Calculated properties

- hydroxyl-covered monoclinic HfO2(-111) with OH densities of 2.3 nm⁻² (terminal) and 2.3 nm⁻² (bridging), surface O atom (bonded to H and Hf, and to Zn of the adsorbate; 0.2 Å above the adsorbate-free surface's top heavy atom) beside the adsorbed product of the step O-ZnEt* + H2O → O-Zn(OH)* + C2H6 (earlier: ZnEt2 binds at O-H and loses Et as C2H6), areal coverage of 0.76 per square nanometer: r2SCAN+rVV10 (remark: the product may have lower forms) bond distance R(O–H) 0.96 Å, bond distance R(O–Hf) 2.21 Å, bond length between surface O and adsorbate Zn 1.86 Å
- amorphous oxide with a metal composition of In:Ga:Zn = 1:4:1, Zn atom (bonded to 4 O and 1 H; to 5 O without the defect; 1.76 Å from the defect) at an O vacancy holding one H (charge +1; as H on metal; the missing O was bonded to 1 In, 2 Ga and 1 Zn; nearest metals Ga at 1.8 Å, Zn at 2.1 Å, Ga at 2.3 Å, In at 2.4 Å and Ga at 3.5 Å): r2SCAN meta-GGA (remark: not checked against measurements; a learned potential made the glass; without the cell's charged background, about 0.2 eV higher per unit of positive charge; with the core hole its sign may differ) initial-state Zn 1s core-level shift (CLS) from the mean Zn binding energy in the defect-free film 0.27 eV, defect-induced initial-state shift in the Zn 1s binding energy of the same atom 0.60 eV
- reaction Sc(Me-amd)3* → Sc(CH3NC(CH3)NCH2)(Me-amd)2* + H* on Al/Sc-terminated Al3Sc(111) precovered with 15.3 Al per nm², 2.03 nm² cell, Me-amd: N,N'-dimethylacetamidinate: harmonic transition-state theory on optB88-vdW//rev-vdW-DF2 (remark: the same calculation in rev-vdW-DF2 missed its lab check on clean surfaces' barriers; the surface itself rearranges; the layer rearranges into a higher form than its reference, and a lower one may exist; may be too fast, as any rise to the separated fragments isn't counted) log10 k_f(200 °C) in s⁻¹ -2.0, log10 k_f(300 °C) in s⁻¹ 0.5, log10 k_f(400 °C) in s⁻¹ 2.3, base-10 logarithm of the reactive sticking coefficient at 300 °C 0.0
- Ta2C (P-3m1, no. 164), Mg dissolved, element-rich limits at μ_i = μ_i(pure element) or where a vacancy formation energy reaches zero, other compounds neglected: RPBE on r2SCAN geometries (remark: the same calculation in r2SCAN missed its lab check) Q (V_Ta mechanism, equilibrium, Ta-rich, from the most stable site) 8.00 eV, activation energy for Ta-vacancy-mediated diffusion at equilibrium under C-rich conditions, referenced to the most stable site 7.01 eV
- β-Si3N4(10-10) with 4.5 NH2 and 4.5 NH per nm², after Br-for-NH2 exchange at 1.5 per nm², surface area of 1.32 nm² per cell: rev-vdW-DF2//r2SCAN+rVV10 shift of the vacuum level from the unmodified surface, relative to the potential deep in the slab 0.64 eV
- anatase TiO2 (I41/amd) with F/(F+O) = 0.781% (4.6×10²⁰ cm⁻³), neutral dopants in a periodic supercell, undoped r2SCAN lattice parameters, without SOC: TASK on r2SCAN geometries (remark: the same calculation in HSE06 missed its lab check) electron optical mass (pristine host, rigid-band model, same carrier concentration) 0.811 m_0, unscreened Drude plasma frequency of the pure host with equivalent rigid-band electron doping 0.881 eV
- an O vacancy near the interface of amorphous HfO2 on monolayer WS2, 1.1 Å into the amorphous HfO2 from interface 1: HISS (remark: one site in one model; shallow levels aren't counted; the defect moves or rebonds away from this site; a lower structure may be missing) equilibrium defect charge for any Fermi-level position within the band gap of monolayer WS2 2 e
- gaseous Sb(OMe)2, name: dimethoxoantimony: binary-encounter-Bethe (BEB) theory on Hartree-Fock orbitals with an ωB97M-V threshold (remark: this method missed its lab check) total electron ionization (EI) cross-section maximum 12.5 Å²
- the gas-phase dissociative electron attachment e⁻ + Sc(NEtMe)2(OH) → Sc(NEtMe)2 + OH⁻: ωB97M-V//ωB97X-D3(BJ) (remark: not checked against measurements) thermochemical threshold E_th(0 K) 3.88 eV
- clean (101)-oriented anatase-type TiO2 surface, S atom (bonded to H and C, and to Ti of the surface; donating an H bond to O) of intact adsorbed BuSH, areal coverage of 0.86 per square nanometer: PBEsol ΔSCF on r2SCAN+rVV10 geometries (remark: its lab check passed, but had no case like this) BE(S 2p3/2) relative to E_vac of the surface prior to adsorption (single-line experimental calibration) 168.83 eV
- amorphous In-Zn oxide (In:Zn = 2:1), O atom (neighbours Zn at 1.97 Å (which has 4 O), Zn at 2.08 Å (4 O), In at 2.12 Å (5 O), In at 2.23 Å (6 O)), defect-free, quenched sample 6, 1 eV broadening, energy scale calibrated to ZnO's measured peak: LAK with a full core hole on r2SCAN geometries (remark: not checked against measurements; a learned potential made the glass) O K-edge XAS peak cross-section (1st of 3 peaks) 1.03 Mb, O K-edge XAS peak cross-section (peak 2 of 3) 0.78 Mb, O K-edge XANES peak cross-section (peak 3 of 3) 0.50 Mb
- cassiterite (SnO2), H–Ga defect pair (H(i)–Ga(Sn)), charge +1, spin 1/2, about C1 symmetry, nucleus: Sn with 6 O at 2.00 to 2.18 Å, 2.18 Å from the atom with the most spin: DD-PBE0 on HSE06 geometries (remark: the isotropic part lacks core polarization) Fermi contact term of the ¹¹⁹Sn hyperfine interaction 113 MHz, anisotropic part (A∥ − a)/2 of the ¹¹⁹Sn hyperfine interaction 4.77 MHz
- cubic GaP, vacancy–N defect pair (v(P)–N(P)), charge -1, C1 symmetry, local vibrational mode: the 2nd highest of 3: HSE06 at r2SCAN's lattice vibrational wavenumber in the harmonic approximation using a cell with 64 sites and a single k point 501 1/cm
- H2O* → OH* + H* on Ru(10-15) precovered with 5.9 C2H5/nm², in-plane cell area 1.35 nm²: RPBE//rev-vdW-DF2 (remark: not checked against measurements; the layer rearranges into a lower form than its reference; the layer has a lower arrangement that the search missed; the search may have missed a lower arrangement of the layer) reaction energy with each species adsorbed separately -0.40 eV
- amorphous ternary oxide containing indium and zinc in a mole ratio of 1 to 3, O atom (neighbours Zn at 1.96 Å (which has 4 O), Zn at 1.97 Å (3 O), Zn at 2.06 Å (5 O), In at 2.18 Å (4 O); 2.49 Å from the defect) at an O vacancy holding one H (charge -1; as H on metal; the missing O was bonded to 1 In and 3 Zn; nearest metals In at 1.7 Å, Zn at 1.9 Å, Zn at 2.0 Å, Zn at 2.2 Å and Zn at 3.1 Å): LAK on r2SCAN geometries (remark: such values missed their lab check; a learned potential made the glass; it may ionize in a larger cell; metals trap two of the electrons, and in HSE06 such forms are almost never as stable as charge +1) ¹⁷O quadrupole coupling constant (C_Q) 2.75 MHz, η_Q 0.65
- solid Ta(hmds)(CH2tBu)2(C3H9NSi) (CH2tBu has SMILES CC(C)(C)[CH2-], C3H9NSi has SMILES C[Si](C)(C)[N-2]), P-1 molecular crystal with 4 formula units in the primitive unit cell: r2SCAN+rVV10//rev-vdW-DF2 (remark: the same calculation in rev-vdW-DF2 missed its lab check on differences between like compounds) electronic energy change on sublimation (no vibrational terms) 132.3 kJ/mol, heat of sublimation at 298 K (approximated as static energy − 2RT) 127.3 kJ/mol